Computed values

formula; system; functional; remark; result
a-HfO2 with a surface OH coverage of 6.7 per nm²; "reaction O-H* + HfCl4 → O-HfCl3* + HCl at a full inhibitor layer of butyl(dimethylamino)dimethylsilane (bound by SiMe2(nBu)(NMe2) + H* → SiC6H15* + C2H7N; 2.5 per nm²), less one molecule per cell,, 1.19 nm² cell"; optB88-vdW//r2SCAN+rVV10; "not checked against measurements; one patch of a glass that a learned potential made"; "ΔE‡ relative to the separated reactants -0.66 eV; ΔE‡ (from the adsorbed state) 0.99 eV; ΔE‡ shift of the TS level by the inhibitor (inhibited − uninhibited, best site on each) 0.84 eV; ΔE_rxn (separated reactants → adsorbed products) -0.78 eV; reaction energy to the fully separated products, referenced to the separated reactants -0.61 eV"
clean (100) surface of TiN; "reaction [C6H5O]* + Ru(tmm)(CO)3 → [C6H5O]Ru(tmm)(CO)2* + CO (Ru(tmm)(CO)3 = tricarbonyl(trimethylenemethane)ruthenium) at a full inhibitor layer of phenol (bound by phenol → C6H5O* + ½ H2; 5.6 per nm²), 1.78 nm² cell"; rev-vdW-DF2//r2SCAN+rVV10; "not checked against measurements; from a constrained structure, not a true saddle; other bonds change too"; "ΔE‡ relative to the separated reactants 11.43 eV; ΔE‡ (from the adsorbed state) 11.78 eV"
Cu (111), bare; "SiH3(NSi2H6) adsorbed on a full inhibitor layer of butanethiol (bound by BuSH → C4H9S* + ½ H2; 6.1 per nm²), 1.48 nm² cell, gas at 10 Pa"; transition-state theory on optB88-vdW//r2SCAN+rVV10; "not checked against measurements; with estimated vibrations"; log10 θ_eq of the intact molecule at 250 °C, neglecting reactions -8.1
a-SiO2 with a surface OH coverage of 4.1 per nm²; "reaction [C7H5O2]* + MoCl5 → Cl* + [C7H5O2]MoCl4 at a full inhibitor layer of benzoic acid (bound by PhCOOH + OH* → C7H5O2* + H2O; 3.4 per nm²), 1.45 nm² cell"; r2SCAN+rVV10; "one patch of a glass that a learned potential made; the slab has a lower form"; "atoms-in-molecules (AIM) charge of the reacting Si atom at the transition state 3.29 e; atoms-in-molecules (AIM) charge of the reacting O atom at the transition state -1.25 e; atoms-in-molecules (AIM) charge of the reacting Mo atom at the transition state 2.08 e; atoms-in-molecules (AIM) charge of the reacting Cl atom at the transition state -0.63 e"
Ru (0001), bare; "reaction HfCl4 → HfCl3* + Cl* at a full inhibitor layer of butyltrihydroxysilane (bound by Si(nBu)(OH)3 → SiC4H11O3* + ½ H2; 5.1 per nm²), less one molecule per cell,, 1.57 nm² cell, gas at 10 Pa"; transition-state theory on optB88-vdW//r2SCAN+rVV10; "not checked against measurements; from a constrained structure, not a true saddle; the rate leaves out the wait in a deeper state, so may be far too fast; the reference layer relaxed to a lower form; the top may be a constrained point on the way into the layer; with estimated vibrations"; "log10 of the site-normalised net rate (s⁻¹) at 150 °C, parallel reactions not considered -5.3; log10 of the site-normalised net rate (s⁻¹) at 250 °C, parallel reactions not considered -4.3; log10 of the site-normalised net rate (s⁻¹) at 350 °C, parallel reactions not considered -3.7"
W (110), bare; "HfCl4 adsorbed on a full inhibitor layer of phenylphosphonic acid (bound by PhPO3H2 → PC6H6O3* + ½ H2; 2.0 per nm²), less one molecule per cell,, 1.48 nm² cell"; r2SCAN+rVV10; -; "closest approach of the molecule's Cl to any surface W atom 2.58 Å; closest approach of the molecule's Hf to any surface W atom 2.64 Å; h(Hf) of the precursor above the uppermost heavy atom of the unperturbed layer -1.8 Å; Bader charge of the adsorbate -0.75 e"